Simulation summary

Compound	Space group	System	Theory	Calculated band gap Eg [eV]
monoclinic AlGa3N3P	Pm	+0.8% uniaxial strain parallel to [100]	HISS	1.33
cubic Ba2CaO6Se	Fm-3m	-	LDA	2.59